According to LAK on r2SCAN geometries, an O atom (bonded to 1 In, 1 Ga and 1 Zn at 1.79 to 2.16 Å) in a-InGaZnO4 (cooling rate 270 K/ps) (defect-free, quenched sample 2) (remark: such values missed their lab check; a learned potential made the glass) has a ¹⁷O quadrupolar coupling constant C_Q of -3.85 MHz.